Formula & Symmetry & Theory & Result \\
\hline
GaTeI & P21/c & r²SCAN+rVV10 & EFG tensor eigenvalue Vzz for Ga 1.39 ×10²¹ V/m²; ηQ(Ga) 0.48; abs(CQ) for Ga 5.76 MHz; highest-frequency Ga NQR line 2.99 MHz; EFG tensor eigenvalue Vzz for Te -22.0 ×10²¹ V/m²; ηQ(Te) 0.34 \\
YFe2Si2 & I4/mmm & DFT-r2SCAN & on-site magnetic moment m_Fe 2.60 Bohr magnetons; on-site magnetic moment m_Si -0.06 Bohr magnetons \\
NaSrTbCl6 & No. 163 & r²SCAN+rVV10 & electron band mass 2.00 m_0 \\
Cs3CaNp2O9 & P-3m1 & DFT-r2SCAN & magnitude of the Np spin magnetic moment with spin-orbit coupling 0.47 Bohr magnetons \\